Computed values

formula  space group  case  theory  result  lab value
SnSr4O6  #167  -  DFT (r2SCAN)  lattice constant a 9.895 Å; c-axis lattice parameter 12.04 Å  -
Nb3B4  C2/m  F substituting for B (9-fold site), 1 in 20  DFT (r2SCAN)  lattice constant a 4.563 Å; lattice parameter b 14.24 Å; c-axis lattice parameter 3.164 Å; average of the 2 shortest interatomic distances from the doping site 2.165 Å; volume change per atom 1.267 %  -
ikunolite (Bi4S3)  -  P_S defect (6-fold site), substitution level 1/12  r2SCAN+D3(BJ)  lattice constant a 4.114 Å; c-axis lattice parameter 40.51 Å; average of the 6 shortest interatomic distances from the doping site 2.923 Å; volume change per atom -0.856 %  -
ordered NaAlS0.5Se1.5  #5  -  DFT (r2SCAN)  lattice constant a 11.35 Å; lattice parameter b 6.559 Å; c-axis lattice parameter 6.482 Å  -
Ti5As2S  #55  -  DFT (r2SCAN)  lattice constant a 6.892 Å; lattice parameter b 10.12 Å; c-axis lattice parameter 3.585 Å; mass per unit volume 5.595 g cm⁻³; mean nearest-neighbour distance 2.436 Å; minimum nearest-neighbour distance 2.311 Å  -
WNb2HfC3  #160  -  DFT (r2SCAN)  lattice constant a 3.148 Å; c-axis lattice parameter 30.52 Å  -
Ga2InPAs2  #8  -  DFT (r2SCAN)  lattice constant a 13.45 Å; lattice parameter b 4.047 Å; c-axis lattice parameter 5.754 Å  -
AlGa2N2As  #44  -  DFT (r2SCAN)  lattice constant a 3.440 Å; lattice parameter b 3.474 Å; c-axis lattice parameter 14.40 Å; mass per unit volume 5.197 g cm⁻³; mean nearest-neighbour distance 2.045 Å; minimum nearest-neighbour distance 1.963 Å  -
Sr2Au3CuGa4  C222  -  DFT (r2SCAN)  lattice constant a 6.299 Å; lattice parameter b 6.300 Å; c-axis lattice parameter 10.48 Å  -
NiPt2Fe  #123  -  DFT-PBEsol  lattice constant a 3.813 Å; c-axis lattice parameter 3.631 Å  a = 3.871, c = 3.635 Å (ferronickelplatinum)
NiCo2La6  #162  -  DFT-PBEsol  lattice constant a 6.882 Å; c-axis lattice parameter 6.423 Å; mass per unit volume 6.367 g cm⁻³; mean nearest-neighbour distance 2.725 Å; minimum nearest-neighbour distance 2.718 Å  -
Pt2TaSSe5  #156  -  r2SCAN+D3(BJ)  lattice constant a 3.614 Å; c-axis lattice parameter 17.06 Å  -